First-principles data

Formula; System; Method; Remark; log10[uptake rate on Cu(111) / uptake rate on HfO2] at 150 °C; log10[uptake rate on Cu(111) / uptake rate on HfO2] at 250 °C
bare Cu(111) versus amorphous HfO2 with 6.7 OH per nm²; "initial uptake of (cyclopentadienyl)tris(dimethylamido)hafnium after the inhibitor methanesulfonic acid (100 Pa; a layer with a one-molecule gap in each cell wherever it stays), precursor at 10 Pa"; transition-state theory on r2SCAN+rVV10 (no better than guessing on published processes); "this method missed its lab check on sticking probabilities; first steps on ideal surfaces, not a film's selectivity; one patch of a glass that a learned potential made; this approach missed its lab check on selectivity; uptake on Cu(111) is rough; uptake on HfO2 may be too low"; 17.8; 15.3